Simulation summary

Compound  Symmetry  Method  Result
trigonal sodium hafnium nitride (NaHf2N3)  P-3m1  PBEsol  density 9.39 g/cm³; energy above competing phases -98 meV/atom
tetragonal potassium rhodium antimonide (KRh2Sb2)  P4/nmm  r²SCAN+rVV10  density 7.36 g/cm³; energy above competing phases 106 meV/atom; cohesive energy 4.05 eV/atom; states at Fermi level 0.60 per eV per atom
Hf5Re3Hg3  P4/nmm  r2SCAN  density 16.11 g/cm³; energy above competing phases 32 meV/atom; cohesive energy 5.36 eV/atom; states at Fermi level 0.45 per eV per atom
tetragonal zinc palladium selenide (ZnPdSe2)  P4_2/mmc  r2SCAN  density 6.10 g/cm³; energy above competing phases 80 meV/atom; cohesive energy 3.20 eV/atom
SrIrSn2  Cmcm  rev-vdW-DF2  density 8.90 g/cm³; energy above competing phases -34 meV/atom; states at Fermi level 0.48 per eV per atom
monoclinic AsGa31Sb16Sn7TcTe8  Cm  r²SCAN+rVV10  density 5.55 g/cm³; energy above competing phases 81 meV/atom; cohesive energy 3.17 eV/atom; states at Fermi level 0.00 per eV per atom
orthorhombic nickel gallium phosphide (Ni4GaP)  Pmc2_1  r2SCAN  density 8.16 g/cm³; energy above competing phases 53 meV/atom; cohesive energy 4.55 eV/atom; states at Fermi level 0.29 per eV per atom
CaY4Bi4Te  I4/mmm  r2SCAN  density 7.12 g/cm³; energy above competing phases 17 meV/atom; cohesive energy 4.27 eV/atom; states at Fermi level 0.08 per eV per atom
tetragonal Al6P4Se8SiZn3  I-42m  r2SCAN  density 3.86 g/cm³; energy above competing phases 13 meV/atom; cohesive energy 3.75 eV/atom
GdCu18In9Ga8O36  P-3m1  r2SCAN  density 6.38 g/cm³; energy above competing phases 71 meV/atom; cohesive energy 4.48 eV/atom
trigonal Al12CoIr2La12Ni9  P31m  r²SCAN+rVV10  density 6.86 g/cm³; energy above competing phases 51 meV/atom; cohesive energy 4.97 eV/atom; states at Fermi level 0.57 per eV per atom
Mo9O23F8  P1  r²SCAN+U+rVV10  density 4.03 g/cm³; energy above competing phases 56 meV/atom